DFT results

Crystal	System	Method	Remark	log10 of the uptake rate ratio of W(110) to SiO2 at 250 °C	log10 of the uptake rate ratio of W(110) to SiO2 at 400 °C	log10 of the uptake rate ratio of W(110) to SiO2 at 550 °C
bare W(110) vs. a-SiO2 (4.1 OH/nm²)	initial uptake of WF6 with no inhibitor, precursor partial pressure 10 Pa	transition-state theory on rev-vdW-DF2//r²SCAN+rVV10 (no better than guessing on published processes)	this method missed its lab check on sticking probabilities; first steps on ideal surfaces, not a film's selectivity; one patch of a glass that a learned potential made; the slab has a lower form; this approach missed its lab check on selectivity	7.2	6.7	6.3